Computed values

According to PBEsol on HSE06 geometries, interstitial H (charge +1; 0.6 Å into the amorphous SiO2 from the interface; nearest its centre are H at 0.0 Å, O at 1.0 Å and O at 1.4 Å) in a stack of monoclinic HfO2(001) slab supported on non-crystalline SiO2 (remark: atoms' shifts narrowly missed their lab check; one small model of the interface) has an initial-state O 1s core-electron binding energy shift (ΔCEBE) induced by the defect on one atom lying 3.2 Å from its centre, the lower in value of 2 classes at that radius of 0.42 eV, an initial-state O 1s BE shift due to the defect for the atom with the higher of 2 distinct values 3.2 Å from its center of 0.73 eV, a defect-induced initial-state ΔE_B(O 1s) for one atom at a distance of 3.3 Å from the defect center of 0.67 eV and a defect-induced initial-state ΔE_B(O 1s) for one atom at a distance of 3.4 Å from the defect center of 0.42 eV.
According to PBEsol on HSE06 geometries, interstitial H (charge -1; 1.2 Å into the amorphous SiO2 from the interface; nearest its centre are H at 0.0 Å, O at 1.0 Å and C at 1.7 Å) in a stack of 4H-SiC(1-100) with an overlayer of SiO2 (remark: atoms' shifts narrowly missed their lab check; one small model of the interface; its carriers may lie in a trap of the stack's own; the H stays a proton, with its electrons on the stack's own atoms) has a defect-induced initial-state ΔE_B(O 1s) for one atom at a distance of 1.0 Å from the defect center of -2.11 eV, a defect-induced initial-state ΔE_B(C 1s) for one atom at a distance of 1.7 Å from the defect center of -3.21 eV, a defect-induced initial-state ΔE_B(Si 2p) for one atom at a distance of 2.2 Å from the defect center of -0.99 eV, a defect-induced initial-state ΔE_B(Si 2p) for one atom at a distance of 2.5 Å from the defect center of -0.85 eV, a defect-induced initial-state ΔE_B(Si 2p) for one atom at a distance of 2.6 Å from the defect center of -0.71 eV and a defect-induced initial-state ΔE_B(O 1s) for one atom at a distance of 2.7 Å from the defect center of -0.72 eV.
At the PBEsol on HSE06 geometries level, an O vacancy (charge -1; spin moment 1 μB; 1.9 Å into the amorphous ZrO2 from the interface; nearest its centre are Zr at 2.1 Å, Zr at 2.2 Å and O at 2.3 Å) in a stack of non-crystalline ZrO2 layer over a non-crystalline Al2O3 underlayer (remark: atoms' shifts narrowly missed their lab check; one small model of the interface) shows a defect-induced initial-state ΔE_B(O 1s) for one atom at a distance of 2.8 Å from the defect center of 0.21 eV, a defect-induced initial-state ΔE_B(O 1s) for one atom at a distance of 2.9 Å from the defect center of -0.17 eV, an initial-state ΔBE(O 1s) due to the defect (avg. of 2 atoms, 3.1 Å from defect center) of -0.11 eV, a defect-induced initial-state ΔE_B(O 1s) for one atom at a distance of 3.2 Å from the defect center of -0.23 eV, a defect-induced initial-state ΔE_B(O 1s) for one atom at a distance of 3.4 Å from the defect center of -0.39 eV and a defect-induced initial-state ΔE_B(Zr 3d) for one atom at a distance of 3.4 Å from the defect center of -0.36 eV.
At the PBEsol on r²SCAN geometries level, an O vacancy (4.0 Å into the monoclinic HfO2(010) from the electrode's outer plane; nearest its centre are Hf at 2.1 Å, Hf at 2.2 Å and Hf at 2.3 Å) in a stack of Mo(110)/monoclinic HfO2(010)/Mo(110) stack (remark: atoms' shifts narrowly missed their lab check; one small model of the interface) shows a defect-induced initial-state ΔE_B(O 1s) for one atom at a distance of 3.7 Å from the defect center of -0.05 eV, an initial-state O 1s core-electron binding energy shift (ΔCEBE) induced by the defect on one atom lying 3.8 Å from its centre, the lower in value of 2 classes at that radius of -0.04 eV and an initial-state O 1s BE shift due to the defect for the atom with the higher of 2 distinct values 3.8 Å from its center of 0.04 eV.
At the PBEsol on HSE06 geometries level, an O vacancy with added 2 H (charge +4; 5.2 Å into the amorphous In2O3 from the interface; nearest its centre are O at 1.7 Å, In at 1.8 Å and O at 1.9 Å) in a stack of non-crystalline HfO2 layer over a non-crystalline In2O3 underlayer (remark: atoms' shifts narrowly missed their lab check; one small model of the interface; includes a wider rearrangement of the stack; an unsure alignment; the passivant doesn't stay bonded at the defect) shows a defect-induced initial-state ΔE_B(O 1s) for one atom at a distance of 5.8 Å from the defect center of 0.42 eV.
According to PBEsol on HSE06 geometries, an O vacancy with added 2 H (charge +4; 0.7 Å into the amorphous SiO2 from the interface; nearest its centre are O at 1.1 Å, Si at 1.5 Å and O at 1.6 Å) in a stack of o-Hf0.5Zr0.5O2(100) on a-SiO2 (remark: atoms' shifts narrowly missed their lab check; one small model of the interface; the alloy is an ordered stand-in; the passivant doesn't stay bonded at the defect) has a defect-induced initial-state ΔE_B(O 1s) for one atom at a distance of 1.1 Å from the defect center of 1.72 eV, a defect-induced initial-state ΔE_B(Si 2p) for one atom at a distance of 1.5 Å from the defect center of 1.92 eV, a defect-induced initial-state ΔE_B(O 1s) for one atom at a distance of 1.6 Å from the defect center of 2.38 eV, a defect-induced initial-state ΔE_B(Si 2p) for one atom at a distance of 2.1 Å from the defect center of 1.42 eV, a defect-induced initial-state ΔE_B(Zr 3d) for one atom at a distance of 2.2 Å from the defect center of 1.81 eV and a defect-induced initial-state ΔE_B(O 1s) for one atom at a distance of 2.5 Å from the defect center of 2.35 eV.
According to PBEsol on HSE06 geometries, interstitial O (charge -2; 2.2 Å into the amorphous InGaZn4O7 from the interface; nearest its centre are O at 0.0 Å, In at 2.1 Å and In at 2.1 Å) in a stack of non-crystalline Al2O3 layer over a non-crystalline InGaZn4O7 underlayer (remark: atoms' shifts narrowly missed their lab check; one small model of the interface; includes a wider rearrangement of the stack) has a defect-induced initial-state ΔE_B(O 1s) for one atom at a distance of 3.2 Å from the defect center of -0.27 eV, a defect-induced initial-state ΔE_B(O 1s) for one atom at a distance of 3.3 Å from the defect center of -0.70 eV, a defect-induced initial-state ΔE_B(O 1s) for one atom at a distance of 3.4 Å from the defect center of -1.03 eV and a defect-induced initial-state ΔE_B(O 1s) for one atom at a distance of 3.8 Å from the defect center of -0.32 eV.
At the PBEsol on HSE06+D3(BJ) geometries level, an O vacancy (charge +2; 5.1 Å into the amorphous HfO2 from the interface; nearest its centre are O at 1.9 Å, O at 2.0 Å and Hf at 2.2 Å) in a stack of a-HfO2/ML-MoS2 (remark: atoms' shifts narrowly missed their lab check; one small model of the interface; includes a wider rearrangement of the stack) shows an initial-state O 1s BE shift due to the defect for the atom with the higher of 2 distinct values 2.4 Å from its center of 0.82 eV, an initial-state Hf 4f core-electron binding energy shift (ΔCEBE) induced by the defect on one atom lying 2.5 Å from its centre, the lower in value of 2 classes at that radius of 0.22 eV, an initial-state Hf 4f BE shift due to the defect for the atom with the higher of 2 distinct values 2.5 Å from its center of 0.56 eV, a defect-induced initial-state ΔE_B(O 1s) for one atom at a distance of 2.7 Å from the defect center of 0.26 eV, a defect-induced initial-state ΔE_B(O 1s) for one atom at a distance of 2.9 Å from the defect center of 0.09 eV and a defect-induced initial-state ΔE_B(O 1s) for one atom at a distance of 3.3 Å from the defect center of 0.17 eV.
At the PBEsol on HSE06 geometries level, an O vacancy with 2 N in place of 2 O beside it (charge +6; 4.0 Å into the amorphous InGaZnO4 from the interface; nearest its centre are N at 1.0 Å, N at 1.0 Å and O at 2.6 Å) in a stack of SiO2 on InGaZnO4 (both amorphous, model 2) (remark: atoms' shifts narrowly missed their lab check; one small model of the interface; includes a wider rearrangement of the stack; an unsure alignment; atoms move off their sites; the defect has rebonded away from its first site) shows a defect-induced initial-state ΔE_B(O 1s) for one atom at a distance of 3.8 Å from the defect center of 0.43 eV, an initial-state ΔBE(O 1s) due to the defect (avg. of 2 atoms, 4.0 Å from defect center) of 0.78 eV, a defect-induced initial-state ΔE_B(Ga 2p) for one atom at a distance of 4.0 Å from the defect center of 0.84 eV, a defect-induced initial-state ΔE_B(Ga 2p) for one atom at a distance of 4.1 Å from the defect center of 1.00 eV, a defect-induced initial-state ΔE_B(O 1s) for one atom at a distance of 4.2 Å from the defect center of 1.65 eV and a defect-induced initial-state ΔE_B(O 1s) for one atom at a distance of 4.4 Å from the defect center of 1.57 eV.
According to PBEsol on HSE06 geometries, an O vacancy (charge +2; 2.7 Å into the amorphous SiO2 from the interface at the N face (000-1) of GaN; nearest its centre are O at 1.7 Å, Si at 1.9 Å and O at 2.4 Å) in a stack of slab of GaN with SiO2-covered polar faces (remark: atoms' shifts narrowly missed their lab check; one small model of the interface) has a defect-induced initial-state ΔE_B(O 1s) for one atom at a distance of 2.8 Å from the defect center of 0.85 eV, a defect-induced initial-state ΔE_B(Si 2p) for one atom at a distance of 2.9 Å from the defect center of 0.61 eV, a defect-induced initial-state ΔE_B(O 1s) for one atom at a distance of 3.1 Å from the defect center of 0.61 eV, a defect-induced initial-state ΔE_B(O 1s) for one atom at a distance of 3.2 Å from the defect center of 0.99 eV, an initial-state Si 2p core-electron binding energy shift (ΔCEBE) induced by the defect on one atom lying 3.2 Å from its centre, the lower in value of 2 classes at that radius of 1.93 eV and an initial-state Si 2p BE shift due to the defect for the atom with the higher of 2 distinct values 3.2 Å from its center of 2.21 eV.
According to PBEsol on HSE06 geometries, an O vacancy (charge +2; 1.0 Å into the amorphous Al2O3 from the interface; nearest its centre are O at 2.1 Å, Al at 2.2 Å and Al at 2.2 Å) in a stack of a-Al2O3/β-Ga2O3(-201) (remark: atoms' shifts narrowly missed their lab check; one small model of the interface; the glass has partly ordered) has a defect-induced initial-state ΔE_B(O 1s) for one atom at a distance of 3.2 Å from the defect center of 0.55 eV, a defect-induced initial-state ΔE_B(O 1s) for one atom at a distance of 3.4 Å from the defect center of 0.82 eV, a defect-induced initial-state ΔE_B(O 1s) for one atom at a distance of 3.5 Å from the defect center of 0.72 eV, a defect-induced initial-state ΔE_B(Ga 2p) for one atom at a distance of 3.5 Å from the defect center of 0.81 eV and a defect-induced initial-state ΔE_B(Ga 2p) for one atom at a distance of 3.6 Å from the defect center of 0.52 eV.
At the PBEsol on HSE06 geometries level, an O vacancy (charge 0; 0.3 Å into the amorphous ZrO2 from the interface; nearest its centre are Si at 1.4 Å, Zr at 2.0 Å and O at 2.5 Å) in a stack of non-crystalline ZrO2 layer over a non-crystalline SiO2 underlayer (remark: atoms' shifts narrowly missed their lab check; one small model of the interface) shows a defect-induced initial-state ΔE_B(O 1s) for one atom at a distance of 3.4 Å from the defect center of 0.02 eV, a defect-induced initial-state ΔE_B(Zr 3d) for one atom at a distance of 3.5 Å from the defect center of -0.08 eV, a defect-induced initial-state ΔE_B(O 1s) for one atom at a distance of 3.5 Å from the defect center of -0.02 eV, a defect-induced initial-state ΔE_B(O 1s) for one atom at a distance of 3.6 Å from the defect center of -0.18 eV and a defect-induced initial-state ΔE_B(Si 2p) for one atom at a distance of 3.7 Å from the defect center of -0.23 eV.
According to PBEsol on r²SCAN geometries, Mg on Zr's site (3.2 Å into the monoclinic ZrO2(010) from the electrode's outer plane; nearest its centre are Mg at 0.0 Å, O at 2.0 Å and O at 2.0 Å) in a stack of monoclinic ZrO2(010) between TiN(001) electrodes with 5.5 more O per nm² (remark: atoms' shifts narrowly missed their lab check; one small model of the interface; includes a wider rearrangement of the stack) has an initial-state O 1s core-electron binding energy shift (ΔCEBE) induced by the defect on one atom lying 2.0 Å from its centre, the lower in value of 2 classes at that radius of -0.37 eV, an initial-state O 1s BE shift due to the defect for the atom with the higher of 2 distinct values 2.0 Å from its center of -0.17 eV, an initial-state ΔBE(O 1s) due to the defect (avg. of 2 atoms, 2.1 Å from defect center) of -0.33 eV, a defect-induced initial-state ΔE_B(O 1s) for one atom at a distance of 2.2 Å from the defect center of -0.21 eV, a defect-induced initial-state ΔE_B(O 1s) for one atom at a distance of 2.7 Å from the defect center of 0.01 eV and a defect-induced initial-state ΔE_B(O 1s) for one atom at a distance of 2.8 Å from the defect center of 0.10 eV.
At the PBEsol on HSE06 geometries level, an O vacancy with added H (charge -1; 0.3 Å into the amorphous HfO2 from the interface; nearest its centre are H at 0.0 Å, Al at 1.6 Å and Hf at 2.0 Å) in a stack of amorphous HfO2 on amorphous Al2O3 (remark: atoms' shifts narrowly missed their lab check; one small model of the interface; includes a wider rearrangement of the stack) shows an initial-state ΔBE(O 1s) due to the defect (avg. of 2 atoms, 2.7 Å from defect center) of -0.10 eV, a defect-induced initial-state ΔE_B(O 1s) for one atom at a distance of 3.0 Å from the defect center of 0.11 eV, a defect-induced initial-state ΔE_B(O 1s) for one atom at a distance of 3.1 Å from the defect center of -0.24 eV, a defect-induced initial-state ΔE_B(O 1s) for one atom at a distance of 3.2 Å from the defect center of -0.23 eV, a defect-induced initial-state ΔE_B(Hf 4f) for one atom at a distance of 3.3 Å from the defect center of -0.08 eV and a defect-induced initial-state ΔE_B(Al 2p) for one atom at a distance of 3.3 Å from the defect center of -0.18 eV.
According to PBEsol on HSE06 geometries, an O vacancy (charge 0; 0.2 Å into the amorphous SiO2 from the interface; nearest its centre are Si at 1.4 Å, Si at 1.4 Å and O at 2.1 Å) in a stack of SiO2 on Si3N4 (remark: atoms' shifts narrowly missed their lab check; one small model of the interface) has a defect-induced initial-state ΔE_B(O 1s) for one atom at a distance of 2.7 Å from the defect center of 0.06 eV, an initial-state ΔBE(N 1s) due to the defect (avg. of 2 atoms, 2.8 Å from defect center) of -0.17 eV, a defect-induced initial-state ΔE_B(Si 2p) for one atom at a distance of 2.8 Å from the defect center of -0.04 eV, a defect-induced initial-state ΔE_B(O 1s) for one atom at a distance of 3.1 Å from the defect center of 0.14 eV, an initial-state ΔBE(Si 2p) due to the defect (avg. of 2 atoms, 3.2 Å from defect center) of -0.06 eV and a defect-induced initial-state ΔE_B(O 1s) for one atom at a distance of 3.2 Å from the defect center of -0.02 eV.
According to PBEsol on HSE06 geometries, a Si dangling bond (backed by three O) with added OH (charge 0; 4.5 Å into the amorphous SiO2 from the interface; nearest its centre are O at 0.5 Å, H at 1.0 Å and Si at 1.3 Å) in a stack of Si(110)–SiO2 interface (remark: atoms' shifts narrowly missed their lab check; one small model of the interface) has a defect-induced initial-state ΔE_B(O 1s) for one atom at a distance of 3.7 Å from the defect center of -0.04 eV, an initial-state Si 2p core-electron binding energy shift (ΔCEBE) induced by the defect on one atom lying 3.9 Å from its centre, the lower in value of 2 classes at that radius of -0.08 eV, an initial-state Si 2p BE shift due to the defect for the atom with the higher of 2 distinct values 3.9 Å from its center of 0.18 eV, a defect-induced initial-state ΔE_B(O 1s) for one atom at a distance of 3.9 Å from the defect center of 0.09 eV, a defect-induced initial-state ΔE_B(Si 2p) for one atom at a distance of 4.0 Å from the defect center of -0.06 eV and a defect-induced initial-state ΔE_B(O 1s) for one atom at a distance of 4.0 Å from the defect center of -0.08 eV.
At the PBEsol on HSE06 geometries level, interstitial H (charge -1; 0.3 Å into the amorphous Al2O3 from the interface at the Ga face (0001) of Al0.25Ga0.75N; nearest its centre are H at 0.0 Å, Ga at 1.7 Å and Al at 1.7 Å) in a stack of (0001) Al0.25Ga0.75N capped with Al2O3 (remark: atoms' shifts narrowly missed their lab check; one small model of the interface; the glass has partly ordered) shows an initial-state O 1s core-electron binding energy shift (ΔCEBE) induced by the defect on one atom lying 3.5 Å from its centre, the lower in value of 2 classes at that radius of -0.66 eV, an initial-state O 1s BE shift due to the defect for the atom with the higher of 2 distinct values 3.5 Å from its center of -0.55 eV and a defect-induced initial-state ΔE_B(Ga 2p) for one atom at a distance of 3.6 Å from the defect center of -0.40 eV.
According to PBEsol on HSE06 geometries, an O vacancy (charge 0; 2.9 Å into the amorphous SiO2 from the interface; nearest its centre are Si at 1.2 Å, Si at 1.3 Å and O at 2.3 Å) in a stack of non-crystalline Al2O3 layer over a non-crystalline SiO2 underlayer (remark: atoms' shifts narrowly missed their lab check; one small model of the interface) has an initial-state O 1s core-electron binding energy shift (ΔCEBE) induced by the defect on one atom lying 2.6 Å from its centre, the lower in value of 2 classes at that radius of 0.07 eV, an initial-state O 1s BE shift due to the defect for the atom with the higher of 2 distinct values 2.6 Å from its center of 0.14 eV, a defect-induced initial-state ΔE_B(O 1s) for one atom at a distance of 2.9 Å from the defect center of 0.04 eV, a defect-induced initial-state ΔE_B(O 1s) for one atom at a distance of 3.5 Å from the defect center of -0.13 eV, a defect-induced initial-state ΔE_B(Si 2p) for one atom at a distance of 3.7 Å from the defect center of -0.06 eV and an initial-state Si 2p core-electron binding energy shift (ΔCEBE) induced by the defect on one atom lying 3.8 Å from its centre, the lower in value of 2 classes at that radius of 0.13 eV.